r²SCAN+D3(BJ) gives a 2D slab of ZrS2I2 [#12] (1L) an ionisation energy of 6.35 eV.